compound & symmetry & theory & result \\
\hline
Mg2Ir3PdSn4 & P-4m2 & DFT-r2SCAN & DOS at E$_F$ with SOC 0.40 per eV per atom \\
α-Ta$_5$Si$_3$ & - & DFT-r2SCAN & DOS at E$_F$ with SOC 0.33 per eV per atom; cohesive energy E$_c$ including the spin-orbit interaction 7.07 eV per atom \\
YPd$_4$Au$_8$ & I4/mmm & DFT-r2SCAN & DOS at E$_F$ with SOC 0.32 per eV per atom \\
LaAlSn & P$\bar{6}$m2 & DFT-r2SCAN & DOS at E$_F$ with SOC 0.17 per eV per atom \\
Pt$_2$AlSi & P4mm & DFT-r2SCAN & DOS at E$_F$ with SOC 0.30 per eV per atom; cohesive energy E$_c$ including the spin-orbit interaction 5.41 eV per atom \\
Sr4Ge2Bi5 & P2/m & r2SCAN+rVV10 & DOS at E$_F$ with SOC 0.40 per eV per atom \\
TaNi$_2$Pt$_5$ & Pbam & DFT-r2SCAN & DOS at E$_F$ with SOC 0.72 per eV per atom; cohesive energy E$_c$ including the spin-orbit interaction 5.68 eV per atom \\
Ir$_2$FeSi & P4/mmm & DFT-r2SCAN & DOS at E$_F$ with SOC 0.33 per eV per atom; cohesive energy E$_c$ including the spin-orbit interaction 5.90 eV per atom \\
VW$_6$Cr & Cmmm & DFT-r2SCAN & DOS at E$_F$ with SOC 0.42 per eV per atom; cohesive energy E$_c$ including the spin-orbit interaction 6.69 eV per atom \\
Y$_2$SnN & R$\bar{3}$m & DFT-r2SCAN & DOS at E$_F$ with SOC 0.27 per eV per atom \\
SrHfP$_2$ & R3m & DFT-r2SCAN & DOS at E$_F$ with SOC 0.11 per eV per atom \\
Ca5Bi2As2 & Cmce & r2SCAN+rVV10 & DOS at E$_F$ with SOC 0.32 per eV per atom \\
SnTa$_2$Te$_4$ & P2$_1$/c & r2SCAN+rVV10 & DOS at E$_F$ with SOC 0.04 per eV per atom \\
Pt5GaBi & P4/mmm & DFT-r2SCAN & DOS at E$_F$ with SOC 0.30 per eV per atom \\
GeTe$_2$ & C2/c & r2SCAN+rVV10 & DOS at E$_F$ with SOC 0.09 per eV per atom \\
Ca3AuZn & C2/m & DFT-r2SCAN & DOS at E$_F$ with SOC 0.69 per eV per atom \\
Sc$_2$Au$_3$Al & P$\bar{3}$m1 & DFT-r2SCAN & DOS at E$_F$ with SOC 0.48 per eV per atom \\
ScMgAu6 & C2/m & DFT-r2SCAN & DOS at E$_F$ with SOC 0.39 per eV per atom \\
GdPtGe & Pnma & DFT-r2SCAN & DOS at E$_F$ with SOC 0.44 per eV per atom \\
Ti3TaMn4 & Pmmm & DFT-r2SCAN & DOS at E$_F$ with SOC 0.66 per eV per atom; cohesive energy E$_c$ including the spin-orbit interaction 4.42 eV per atom \\
Hf$_2$Zn$_3$Al & P6$_3$/mmc & DFT-r2SCAN & DOS at E$_F$ with SOC 0.50 per eV per atom; cohesive energy E$_c$ including the spin-orbit interaction 3.70 eV per atom \\
Hf$_2$B$_3$ & Cmcm & DFT-r2SCAN & DOS at E$_F$ with SOC 0.23 per eV per atom; cohesive energy E$_c$ including the spin-orbit interaction 7.08 eV per atom \\
BaCd$_2$SbAs & P3m1 & r2SCAN+rVV10 & DOS at E$_F$ with SOC 0.005 per eV per atom \\
TlIrOCl$_4$ & C2/m & r2SCAN+rVV10 & DOS at E$_F$ with SOC 0.40 per eV per atom \\
Fe5Rh2Pt5 & C2/m & DFT-r2SCAN & DOS at E$_F$ with SOC 0.70 per eV per atom; cohesive energy E$_c$ including the spin-orbit interaction 5.14 eV per atom \\
La$_2$Pt$_4$P$_3$ & I$\bar{4}$m2 & DFT-r2SCAN & DOS at E$_F$ with SOC 0.27 per eV per atom; cohesive energy E$_c$ including the spin-orbit interaction 5.51 eV per atom \\
BaSn$_2$ & I4$_1$/amd & DFT-r2SCAN & DOS at E$_F$ with SOC 0.46 per eV per atom \\
WRh$_4$Zn$_3$ & P4/mmm & DFT-r2SCAN & DOS at E$_F$ with SOC 0.29 per eV per atom; cohesive energy E$_c$ including the spin-orbit interaction 4.54 eV per atom \\
Co$_3$RuSb$_8$ & P2/m & DFT-r2SCAN & DOS at E$_F$ with SOC 0.21 per eV per atom \\
Ti$_3$Ta$_2$Nb$_7$ & Immm & DFT-r2SCAN & DOS at E$_F$ with SOC 1.48 per eV per atom; cohesive energy E$_c$ including the spin-orbit interaction 6.08 eV per atom \\
ErPt$_2$Si$_2$ & P4/nmm & DFT-r2SCAN & DOS at E$_F$ with SOC 0.45 per eV per atom \\
Sc$_2$PdPt & Fm$\bar{3}$m & DFT-r2SCAN & DOS at E$_F$ with SOC 0.55 per eV per atom \\